Computed values

crystal, case, theory, remark, ground-state QTAIM charge of Hf [e], "Bader charge on core-ionised Hf, counting the hole's positive charge [e]", range of initial-state Hf 4f7/2 core-level shifts among like atoms (max − min) [eV]
monoclinic HfO2(-111) hydroxylated to 2.3 bridged and 2.3 terminal OH groups/nm², "surface Hf atom (bonded to 6 O, and to N of the adsorbate; 1.8 Å below the adsorbate-free surface's top heavy atom; one of 2 alike) beside the adsorbed product of the step O-Hf(NMe2)3* + H2O → O-Hf(NMe2)2(OH)* + HNMe2 (earlier: Hf(NMe2)4 binds at O-H and loses NMe2 as HNMe2), adsorption density 0.76 nm⁻²", r2SCAN on r2SCAN+rVV10 geometries, the product may have lower forms, 2.64, 2.77, 0.05